Simulation summary

Task: estimate the GGA-PBE result for Hf4B2O11 [P1].
Answer: E_f -3.11 eV atom⁻¹

Task: estimate the r²SCAN result for RbCrS [P4/nmm].
Answer: E_f -0.81 eV atom⁻¹

Task: estimate the r²SCAN result for Al2CoSc [Cmcm].
Answer: incompressibility 114 GPa

Task: estimate the GW (G₀W₀@r2SCAN) result for In2HgS4 [Fd-3m] (start: r²SCAN).
Answer: calculated bandgap 1.53 eV
In experiments on In2HgS4 (Fd-3m), the band gap is 2.0 eV (spinel, 300 K, direct, optical).

Task: estimate the r²SCAN result for CuBaTeF [P4/nmm].
Answer: average volume per atom 23.0 Å³ per atom

Q: What does r²SCAN give for GaPd2Eu [Cmcm] (remark: the magnetic order is undecided)?
A: The net magnetization is 1.75 μB/atom.

Task: estimate the r²SCAN result for RhMg2H5 [I4mm].
Answer: E_f -0.37 eV atom⁻¹

Task: estimate the HSE result for La3RbO5 [R3m].
Answer: calculated bandgap 4.63 eV

Q: What does r²SCAN give for YPt2As [Pnma]?
A: The net magnetization is 0.00 μB/atom.

Task: estimate the GGA-PBE result for MgWN2 [P63/mmc].
Answer: average volume per atom 9.9 Å³ per atom

Task: estimate the r²SCAN result for Li4OsO5 [C2/c].
Answer: O2 release energy 4.07 eV per molecule and mass loss as O2 in the first decomposition step 8.4 %

Task: estimate the HSEsol result for MgCu2S2 [P-3m1].
Answer: E_f -0.81 eV atom⁻¹

Q: What does r2SCAN+rVV10 give for LiNbO3-type ScFeO3?
A: The E_f is -2.79 eV atom⁻¹.

Q: What does HSEsol give for Pb2GeSe4 [Ama2]?
A: The net magnetization is 0.00 μB/atom.

Q: What does r2SCAN+U give for RhNiSr2O6 [P2_1/c]?
A: The net magnetization is 0.00 μB/atom.

Task: estimate the r²SCAN result for SrAgGe [P63/mmc].
Answer: calculated bandgap 0.00 eV